Calculated properties

According to r2SCAN+rVV10, MnInSn₂Se₄ (manganese indium tin selenide) in P2/m has a density of states at the Fermi level with spin-orbit coupling of 0.24 per eV per atom.

According to r2SCAN+rVV10, Ba3TiBi3 in Cmce has a Bi 6p electron count per atom (filled states) of 4.6 and a centroid of the occupied Bi 6p PDOS (EF = 0) of -2.13 eV.

According to r2SCAN+U, BiMnO₄ (bismuth manganese oxide) in I4₁md has a maximum ρλ over the transport axes of 76.8 ×10⁻¹⁶ Ω m² and a current spin polarisation P of -14 %.

According to r2SCAN+rVV10, NbTl₂OCl₅ in I4mm has a shortest Nb–O distance of 1.72 Å, a shortest Nb–Cl distance of 2.41 Å and a shortest Tl–Cl distance of 3.39 Å.